Computed values

| crystal | space group | theory | result |
|---|---|---|---|
| Pd₂PtAl | I4/mcm | r2SCAN | atomic volume 15 Å^3/atom |
| LaTaN₃ | P1 | r2SCAN + SOC | spin splitting ΔEVB 6 meV; conduction band spin-splitting energy 100 meV |